- La4HfN5 (space group I4): DFT (r2SCAN) DOS(EF) (with SOC) 0.21 per eV per atom, cohesive energy with SOC 6.14 eV atom⁻¹
- cubic Ti6PdBi (space group Pm-3, cubic): DFT (r2SCAN) DOS(EF) (with SOC) 0.69 per eV per atom
- La4As2TeSe (space group P2/m): r2SCAN+rVV10 DOS(EF) (with SOC) 0.41 per eV per atom
- monoclinic Th4Ge3N2 (space group C2/m, monoclinic): DFT (r2SCAN) DOS(EF) (with SOC) 0.10 per eV per atom
- hexagonal Mg2Ir3Zn (space group P63/mmc, hexagonal): DFT (r2SCAN) DOS(EF) (with SOC) 0.72 per eV per atom, cohesive energy with SOC 4.30 eV atom⁻¹
- hexagonal YPdBi (space group P63mc, hexagonal): DFT (r2SCAN) DOS(EF) (with SOC) 0.06 per eV per atom
- rhombohedral Ta3Nb4Ni6 (space group R-3m, rhombohedral): DFT (r2SCAN) DOS(EF) (with SOC) 1.03 per eV per atom, cohesive energy with SOC 6.04 eV atom⁻¹
- Th2Au3Zn (space group Imm2): DFT (r2SCAN) DOS(EF) (with SOC) 0.57 per eV per atom
- hexagonal W4Fe3 (space group P6/mmm, hexagonal): DFT (r2SCAN) DOS(EF) (with SOC) 0.65 per eV per atom, cohesive energy with SOC 6.15 eV atom⁻¹
- orthorhombic SnSbAs (space group Imm2, orthorhombic): r2SCAN+rVV10 DOS(EF) (with SOC) 0.29 per eV per atom
- Au5Bi2Sb2 (space group C2/m): r2SCAN+rVV10 DOS(EF) (with SOC) 0.39 per eV per atom
- Ba2NpNbO6 (space group C2/m): DFT (r2SCAN) DOS(EF) (with SOC) 0.17 per eV per atom